HISS run on beta-Si3N4 (P6_3/m, #176), C_Si-Ge_Si, net spin 1 μB at charge +1 and 0 μB at charge 0, in a metastable form at charge 0 (remark: this method missed its lab check) finished: donor level (0/+1) above Ev = 1.17 eV, donor level (0/+1) below Ec = 5.46 eV
HSE06 hybrid DFT run on ScAl7N8 (Cm), Er on Sc's site, an ordered alloy (remark: the host's gap may be too narrow; 4f levels left out) finished: donor level (0/+1) above Ev = 0.45 eV, donor level (0/+1) below Ec = 4.90 eV
HISS run on ordered Hf0.5Zr0.5O2 (Pc, #7), Al_Zr-H_i, net spin 1 μB at charge -1 and 0 μB at charge -2, in a metastable form at charge -2 (remark: one charge is never the lowest (negative U); the host itself traps this carrier about as well; this method missed its lab check) finished: double acceptor level (-2/-1) above Ev = 6.35 eV, double acceptor level (-2/-1) below Ec = 0.15 eV
DD-r2SCAN run on monoclinic HfO2, Al_Hf-S_O, in its lowest form at each charge (remark: its two charges lie on unlike sites or axes; not checked against measurements) finished: transition level (-1/+3) above Ev = 2.82 eV, ∂(ε(+3/-1) − E_VBM)/∂P = 19 meV/GPa, pressure coefficient of the energy separation from the (+3/-1) level up to the CBM = -12 meV/GPa
r2SCAN with HSE06 band edges run on Pb2ZrTiO6 (R3m, #160), Fe_Pb, on the 3a site with 9 O neighbours at a mean 2.77 Å (remark: a lower state may be missing; less sure for a partly filled d or f shell; the host's gap is unsure; this method missed its lab check) finished: acceptor level (-1/0) above Ev = 2.99 eV, acceptor level (-1/0) below Ec = 0.89 eV
HISS run on zinc-blende GaP, P_i, net spin 0 μB at charge +1 and 1 μB at charge 0, in a metastable form at charge 0 (remark: this method missed its lab check) finished: donor level (0/+1) above Ev = 1.90 eV, donor level (0/+1) below Ec = 0.65 eV
DD-r2SCAN run on wurtzite AlN (P6_3mc, #186), Ge_Al-Zr_Al, in its lowest form at each charge (remark: the pair may not be bound; its two charges lie on unlike sites or axes; not checked against measurements) finished: transition level (0/+2) above Ev = 4.46 eV, ∂(ε(+2/0) − E_VBM)/∂P = 17 meV/GPa, pressure coefficient of the energy separation from the (+2/0) level up to the CBM = 26 meV/GPa
HSE06 hybrid DFT run on adjacent Co-on-Mo and O-on-S substitution pair in suspended monolayer 2H-MoS2 (remark: such values missed their lab check) finished: donor level (0/+1) above Ev = 0.23 eV, donor level (0/+1) below Ec = 2.00 eV, ε(+1/0) vs. vacuum = -6.15 eV, acceptor level (-1/0) above Ev = 1.36 eV, acceptor level (-1/0) below Ec = 0.87 eV, ε(0/-1) vs. vacuum = -5.02 eV
r2SCAN with HSE06 band edges run on cubic Sc2O3 (Ia-3, #206), Fe_Sc, on the 8a site with 6 O neighbours at a mean 2.12 Å (remark: less sure for a partly filled d or f shell; a charge may not be stable; the host's gap may be too narrow; this method missed its lab check) finished: double donor level (+1/+2) above Ev = 1.23 eV, double donor level (+1/+2) below Ec = 4.46 eV, donor level (0/+1) above Ev = 1.42 eV, donor level (0/+1) below Ec = 4.27 eV
DD-r2SCAN run on sapphire (Al2O3), Ca_Al-Cu_i, in its lowest form at each charge (remark: not checked against measurements) finished: double donor level (+1/+2) above Ev = 2.05 eV, ∂(ε(+2/+1) − E_VBM)/∂P = -9 meV/GPa, pressure coefficient of the energy separation from the (+2/+1) level up to the CBM = 59 meV/GPa
HSE06 hybrid DFT run on ordered GeSe0.25S0.75 (P-1, #2), Rh_Ge, an ordered alloy, on the 2i site with 2 S + 1 Se neighbours at a mean 2.48 Å (remark: less sure for a partly filled d or f shell; a lower state may be missing; a charge may not be stable) finished: double acceptor level (-2/-1) above Ev = 1.22 eV, double acceptor level (-2/-1) below Ec = 0.42 eV
r2SCAN+rVV10 with HSE06 band edges run on AlSb, Bi replacing Al (remark: spin-orbit coupling matters here, and is left out) finished: donor level (0/+1) above Ev = 0.73 eV, donor level (0/+1) below Ec = 1.03 eV
r2SCAN+rVV10+SOC run on single In adatom on a freestanding 1T-SnSe2 monolayer (remark: such values missed their lab check) finished: double donor level (+1/+2) above Ev = -0.78 eV, double donor level (+1/+2) below Ec = 1.86 eV, ε(+2/+1) vs. vacuum = -7.08 eV
HSE06 on r2SCAN geometries run on extra Ge atom in H-free amorphous silicon oxycarbide with 9% C, mean over cells' lowest sites (remark: not checked against measurements; the glass is a bond-switching model; a charge between them is left out, as it didn't stay on the guest) finished: transition level (0/+2) above Ev = 2.59 eV
r2SCAN meta-GGA run on 4H-SiC, Si_C-V_C, on the hexagonal site of C and the quasi-cubic site of C, net spin 0 μB at charge 0 and 1 μB at charge -1 (remark: this method missed its lab check) finished: acceptor level (-1/0) above Ev = 2.28 eV, acceptor level (-1/0) below Ec = 0.33 eV
HSE06 hybrid DFT run on Al7BN8 (Cm, #8), Ce_Al, an ordered alloy, on the 4b site with 4 N neighbours at a mean 1.90 Å (remark: less sure for a partly filled d or f shell; the host's gap may be too narrow; not checked against measurements) finished: donor level (0/+1) above Ev = 2.68 eV, donor level (0/+1) below Ec = 2.37 eV